1. In3GaSe2S2 (P3m1), -3.6% biaxial strain in the (0001) plane: PET-OMat-S+D3(BJ) (machine-learned potential) atomic volume 25.3 A^3/atom
2. ditantalum pentoxide (Pbam): DFT (PBEsol) (remark: doubtful: it includes the strain energy of another functional's geometry) total energy with respect to the I4/mmm structure -55.67 meV atom⁻¹
3. Cd2Bi (P63/mmc): SevenNet-0 (machine-learned potential) atomic volume 27.2 A^3/atom
4. O₈Si₃Ti (R3m), +3.38% shear, axes [0001] and [11̄00]: DFT-LDA (remark: doubtful: the differences between the cells may be largely numerical noise or rounding) direction-averaged hole mass mh (harmonic mean) 1.450 m₀
5. Sr2SnTiO6 (Fm-3m), +2.4% uniaxial strain along [110], other dimensions held: DFT (PBEsol) calculated bandgap energy 3.03 eV
6. beryllium monoxide (F4̄3m): PBE0@PBE calculated bandgap energy 9.36 eV; vs experiment: BeO (P63mc): band gap 10.4 eV
7. Cd₂HgS₂Se (P3m1), +1.6% (0001) biaxial strain, out-of-plane dimension fixed: PET-OMAD-S (machine-learned potential) (remark: without LO-TO splitting) highest phonon wavenumber at q = 0 (without LO–TO splitting) 269 cm⁻¹
8. H₂Li₂OS (Pm): PBEsol+U calculated minimum vertical band gap 3.383 eV
9. ZnHgSTe (P3m1): HSE06 hybrid DFT calculated minimum vertical band gap 0.499 eV
10. Ba₂Sb (I4/mmm): r2SCAN meta-GGA DOS near EF (about ±0.2 eV) 0.509 states/eV per atom
11. MoSe₂Te₂W (P6̄m2): DFT (PBE) calculated bandgap energy 0.38 eV
12. Al₃As₂P (Imm2): PBEsol+D3(BJ) formation energy -0.42 eV per atom
13. Hg₂Mg₄Se₅Te (P3m1): SevenNet-l3i5 (machine-learned potential) elastic constant C44 12.87 GPa, νH 0.344, isotropic aggregate VP 3.528 km s⁻¹, polycrystalline shear wave velocity 1.720 km s⁻¹, Debye temperature from elastic constants 186.5 K
14. AsGa₂In₃N₄ (Imm2): DFT (PBEsol) DOS near EF (about ±0.2 eV) 0.167 states/eV per atom
15. InN₃ScY (Imm2): r2SCAN meta-GGA conduction-band effective mass 0.42 m₀
16. filled skutterudite BaFe₄Sb₁₂: RPBE largest local spin magnetic moment μ_spin 0.645 μ_B
17. Si₆Ta₂V (C222): MACE-MPA-0 (machine-learned potential) formation energy -0.47 eV per atom
18. Hf2NbN3 (I4/mmm), -2.4% uniaxial strain along [001]: DFT (PBEsol) DOS near EF (about ±0.2 eV) 0.349 states/eV per atom, E_strained − E_unstrained 13.18 meV atom⁻¹, longitudinal stress in uniaxial tension (+) or compression (−) -16.59 GPa
19. AgBeF₄Na (P6₃): SevenNet-0 (machine-learned potential) softest optical mode frequency at q = 0 (negative if unstable) -81.93 cm⁻¹
20. NbSSe₃W (P3m1), -1% biaxial strain parallel to (0001): GFN1-xTB (tight binding) (remark: doubtful: it relaxed to a cell whose proportions differ from the given one's by over 8%) atomic volume 17.5 A^3/atom
21. SnPtS4 (C2/m): r2SCAN+rVV10 formation energy -0.57 eV per atom
22. Co₅Pt₃Si₈ (Cm): MACE-MPA-0 (machine-learned potential) formation energy -0.60 eV per atom
23. Ga₂LaMn (P4/mmm), +2.4% biaxial strain parallel to (001): DFT-LDA net magnetic moment μ 0.74 Bohr magnetons per atom
24. ordered InP₀.₅As₀.₅ (I4̄2d): DFT (PBE) calculated bandgap energy 0.00 eV
25. Si₂Tc₂Th (I4/mmm), -1.6% biaxial strain parallel to (001): WC+SOC calculated bandgap energy 0.00 eV
26. GaInO₃ II, at 3 gigapascals: r2SCAN meta-GGA direction-averaged hole mass mh (harmonic mean) 1.592 m₀
27. N₂TaV (Pmm2): PET-MAD-S 1.6 (machine-learned potential) (remark: without LO-TO splitting) highest phonon wavenumber at q = 0 (without LO–TO splitting) 667 cm⁻¹
28. anhydrous lithium hydroxide (P4/nmm), -2% biaxial strain parallel to (001): r2SCAN+D3(BJ) length of lattice vector a 3.406 Å, cell parameter along the c axis 4.158 Å, calculated density 1.649 g/cm3, avg. NN distance rNN 1.280 Å, min. Li–1NN distance 1.916 Å, longest Li–X distance (X = first-shell neighbor) 1.916 Å; vs experiment: unstrained LiOH (P4/nmm): density 1430 kg/m³; unstrained LiOH (tetragonal, P4/nmm): a = 3.56, c = 4.34 Å
29. ordered Al₁.₅Ga₀.₅Se₃ (R3): r2SCAN meta-GGA conduction-band effective mass 0.11 m₀
30. B₄Fe₂Mo (Immm), +2.25% (100) biaxial strain, out-of-plane dimension fixed: DFT (PBE) DOS near EF (about ±0.2 eV) 0.538 states/eV per atom, spin polarization P close to the Fermi level -60.36 %, largest local spin magnetic moment μ_spin 0.804 μ_B, direction-averaged in-plane stress σip (positive for tension) 14.78 GPa
31. Si2GeSn (P-4m2), +2.4% biaxial strain in the (001) plane: DFT (PBE) softest optical mode frequency at q = 0 (negative if unstable) 81.84 cm⁻¹
32. Zr4SiO10 (R-3m): SevenNet-l3i5 (machine-learned potential) atomic volume 10.7 A^3/atom